DFT results

## PtAl2 (space group Fm-3m), N at a vacancy trap on the Al sublattice, N coordinated by 4 Al, one Pt displaced from its lattice site onto the Al sublattice
r²SCAN results
remark: not checked against measurements; the lowest interstitial has a host atom off its site, which may take a high barrier to reach; in the undisturbed crystal it would dissolve less, bind to vacancies much more strongly and perhaps move faster; a site further from the vacancy may bind it more
binding energy of interstitial N to the vacancy (positive if they attract, without zero-point energy): 0.03 eV
binding energy of interstitial N to the vacancy (positive if they attract, with zero-point energy): 0.03 eV